Simulation summary

BaCaPd₂Al₄ [Amm2, orthorhombic] was studied in r²SCAN, where its E_form equals -0.64 eV per atom.
Ti₂RuRh [Fm-3m, cubic] was studied in SCAN, where its E_form equals -0.87 eV per atom.
Within LDA, ordered Si₀.₅Ge₀.₂₅Sn₀.₂₅ [Cm, monoclinic] is found to have an E_form of 0.23 eV per atom.
In3Al3P5N [P3m1] was studied in r²SCAN+rVV10 (remark: doubtful: it includes the strain energy of another functional's geometry), where its E_form equals -0.48 eV per atom.
Within MACE-MPA-0 (machine-learned potential), ordered In₀.₅Al₀.₅Sb [C222, orthorhombic] is found to have an E_form of 0.03 eV per atom.
Within r²SCAN+D3(BJ), MgAl2S4 [R-3m] is found to have an E_form of -1.44 eV per atom.
Ca₂La₂O₂S₃ [C2/m, monoclinic] was studied in LDA, where its E_form equals -2.78 eV per atom.
Within HSE, Cs2NbF4 [I4/mmm] (remark: doubtful: this method may have relaxed the cell to another structure than the given one) is found to have an E_form of -2.30 eV per atom.
Within RPA@r²SCAN, MgLaAuGa [F-43m, cubic] is found to have an E_form of -0.57 eV per atom.
Within MS-B86bl, HgCd₂SSe₂ [P3m1, trigonal] is found to have an E_form of -0.43 eV per atom.
Ba₃LaN₄ [I4/mmm, tetragonal] was studied in HSE (remark: doubtful: it includes the strain energy of another functional's geometry), where its E_form equals -0.19 eV per atom.
ordered Sn₀.₅Si₀.₅O₂ [P2/c, monoclinic] was studied in LDA (remark: doubtful: it includes the strain energy of another functional's geometry), where its E_form equals -2.51 eV per atom.
Within LDA, Ti3In [P4/mmm] is found to have an E_form of -0.14 eV per atom.
MgPb₃S₄ [P3m1, trigonal] was studied in GGA-PBEsol, where its E_form equals -0.57 eV per atom.
WV₂N [C2/m, monoclinic] was studied in r²SCAN+SOC, where its E_form equals -0.62 eV per atom.
Within LDA, Hf₃S₃Se₂Te [R3, rhombohedral] is found to have an E_form of -1.42 eV per atom.
Within MACE-MPA-0 (machine-learned potential), MgGa₂SeSTe₂ [P1, triclinic] is found to have an E_form of -0.66 eV per atom.
Within PET-OMAD-S (machine-learned potential), BaMg₄Ga₂Si [P4/mmm, tetragonal] is found to have an E_form of -0.26 eV per atom.
MgSc2CSb [P4/mmm] was studied in HSE, where its E_form equals -0.73 eV per atom.
NbAl₂C₂ [R-3m, rhombohedral] was studied in OFR2, where its E_form equals -0.25 eV per atom.
Within MS-PBEl, Ta₆CuSn [Pm-3, cubic] is found to have an E_form of 0.07 eV per atom.
PbHgBe₂Te₄ [P3m1, trigonal] was studied in rSCAN (remark: doubtful: it includes the strain energy of another functional's geometry), where its E_form equals -0.25 eV per atom.
LuScSe2 [R-3m] was studied in HSE (remark: doubtful: it includes the strain energy of another functional's geometry), where its E_form equals -1.73 eV per atom.
Within optB88-vdW, Ba₂Zn₄AlGaSn₂ [Amm2, orthorhombic] (remark: doubtful: it includes the strain energy of another functional's geometry) is found to have an E_form of -0.39 eV per atom.